First-principles data

Task: estimate the isotropic Eliashberg theory in PBEsol result for Ti3P-type Nb3Si (P42/n).
Answer: superconducting temperature by isotropic Eliashberg theory 0.3 K
Experimentally, Nb3Si (P42/n) has a superconducting temperature of 0.29 K (Ti3P type).